Computed values

A two-dimensional structure of ordered As2Se1.5S1.5 was studied in r2SCAN (remark: doubtful: it includes the strain energy of another functional's geometry), where its ΔE_mix vs. isostructural 2D As2S3 and 2D As2Se3 equals 1.822 meV per atom.